r2SCAN+rVV10 run on otherwise hydrogen-terminated Si(110) surface, band of the Si-Cl stretch of Cl bonded to Si (mixed with the motion of the slab's own bonds; one mode per cell) at the reacting site before the step Cl* + H* → HCl(g) (at two bonded surface atoms (Si-Cl and Si-H)), 1.3 nm² surface cell finished: harmonic vibrational frequency = 509 cm^-1, ω_harm (D in place of H) = 524 cm^-1